CuTe on ZnO(000-1) by r²SCAN -> interfacial energy 0.81 J/m²
Y₃Ge₅ on top of F-terminated diamond (100) by r²SCAN -> interfacial energy -3.19 J/m²
ErPt2 on ZnO(0001) by r²SCAN -> interfacial energy -2.24 J/m²
ErGa₂ on top of ZnO (101̄0) by r²SCAN -> interfacial energy -1.35 J/m²
La₂Sn₅ on top of Ge (100) by r²SCAN -> interfacial energy 0.23 J/m²
ScGa₂ on top of CdZnTe₂ (001) by r²SCAN -> interfacial energy 0.11 J/m²
MoN on top of CdS (0001) by r²SCAN -> interfacial energy 0.39 J/m²
ErGa₂ on top of AlGaN₂ (101̄0) by r²SCAN -> interfacial energy 0.70 J/m²
AuSb₂ on top of Si (111) by r²SCAN -> interfacial energy 0.55 J/m²
Ho on c-BN(110) by r²SCAN -> interfacial energy 0.66 J/m²
AuGa₂ on top of AlP (001) by r²SCAN -> interfacial energy 0.77 J/m²
TaN on top of AlGaAs₂ (001) by r²SCAN -> interfacial energy 0.26 J/m²
YIn on F-terminated diamond(110) by r²SCAN -> interfacial energy -7.63 J/m²
PtIn₂ on top of InP (100) by r²SCAN -> interfacial energy 0.89 J/m²
MoP on top of AlGaN₂ (0001̄) by r²SCAN -> interfacial energy 1.82 J/m²
CuAl₂ on top of AlGaN₂ (0001) by r²SCAN -> interfacial energy 0.48 J/m²